Computed values

According to r2SCAN+rVV10, Ca$_{12}$As$_6$N (space group No. 148) has a per-atom electron population of the occupied As(4s) states of 1.8, an occupied As 4s band center relative to the Fermi level of -10.99 eV, a per-atom electron population of the occupied As(4p) states of 4.9, an occupied As 4p band center relative to the Fermi level of -2.88 eV, a per-atom electron population of the occupied N(2p) states of 4.9 and an occupied N 2p band center relative to the Fermi level of -3.13 eV.